r²SCAN with half a core hole run on amorphous InGaZnO4, O atom (neighbours Ga at 1.82 Å (which has 4 O), In at 2.10 Å (4 O), In at 2.11 Å (6 O)), defect-free, quenched sample 7, 1 eV broadening, energy scale calibrated to ZnO's measured peak (remark: not checked against measurements; a learned potential made the glass) finished: O K-edge absorption cross section at the 1st of 4 peaks = 0.79 Mb, O K-edge absorption cross section at the 2nd of 4 peaks = 1.17 Mb, O K-edge NEXAFS cross section at the 3rd of 4 maxima = 0.94 Mb, cross section at the 4th of 4 maxima in the O K-edge XANES = 0.39 Mb
r²SCAN with half a core hole run on amorphous-phase Ga2O3, O atom (of a hydroxyl; neighbours Ga at 2.01 Å (which has 5 O), Ga at 2.07 Å (5 O); H at 0.974 Å; 0.97 Å from the defect) at interstitial H (charge +1; as a hydroxyl; nearest metals Ga at 2.5 Å, Ga at 2.6 Å, Ga at 2.6 Å, Ga at 3.2 Å and Ga at 3.3 Å), spectral broadening 1 eV, measured ZnO peak used as the energy calibration standard (remark: not checked against measurements; a learned potential made the glass) finished: O K-edge absorption cross section at the 1st of 4 peaks = 1.16 Mb, O K-edge absorption cross section at the 2nd of 4 peaks = 1.17 Mb, O K-edge NEXAFS cross section at the 3rd of 4 maxima = 0.66 Mb, cross section at the 4th of 4 maxima in the O K-edge XANES = 0.51 Mb
r²SCAN with half a core hole run on amorphous phase of In-Ga-Zn-O with 1:3:2 cation stoichiometry, O atom (neighbours Ga at 1.91 Å (which has 4 O), Ga at 1.95 Å (4 O), Zn at 2.01 Å (4 O), In at 2.29 Å (5 O); 2.62 Å from the defect) at an O vacancy (charge 0; the missing O was bonded to 2 In, 1 Ga and 1 Zn; nearest metals In at 1.4 Å, Ga at 1.6 Å, In at 2.5 Å, Zn at 2.6 Å and Ga at 3.7 Å), spectral broadening 1 eV, measured ZnO peak used as the energy calibration standard (remark: not checked against measurements; a learned potential made the glass) finished: O K-edge absorption cross section at the 1st of 2 peaks = 0.88 Mb, O K-edge absorption cross section at the 2nd of 2 peaks = 1.53 Mb
r²SCAN with a full core hole run on amorphous In-Ga oxide (In:Ga = 1:1), O atom (of a hydroxyl; neighbours Ga at 1.88 Å (which has 4 O), Ga at 2.12 Å (5 O), In at 2.39 Å (6 O); H at 0.999 Å; 1.0 Å from the defect) at interstitial H (charge +1; as a hydroxyl; nearest metals Ga at 2.3 Å, Ga at 2.3 Å, Ga at 2.5 Å, Ga at 2.9 Å and In at 3.2 Å), 1 eV broadening, energy scale calibrated to ZnO's measured peak (remark: not checked against measurements; a learned potential made the glass) finished: O K-edge absorption cross section at the 1st of 3 peaks = 0.79 Mb, O K-edge absorption cross section at the 2nd of 3 peaks = 1.35 Mb, O K-edge NEXAFS cross section at the 3rd of 3 maxima = 1.23 Mb
LAK with a full core hole on r²SCAN geometries run on amorphous In-Ga-Zn oxide (In:Ga:Zn = 2:1:2), O atom (neighbours In at 2.07 Å (which has 5 O), In at 2.13 Å (5 O), In at 2.15 Å (5 O), Zn at 2.20 Å (4 O)), defect-free, quenched sample 3, 1 eV broadening, energy scale calibrated to ZnO's measured peak (remark: not checked against measurements; a learned potential made the glass) finished: O K-edge absorption cross section at the 1st of 3 peaks = 1.19 Mb, O K-edge absorption cross section at the 2nd of 3 peaks = 0.64 Mb, O K-edge NEXAFS cross section at the 3rd of 3 maxima = 0.63 Mb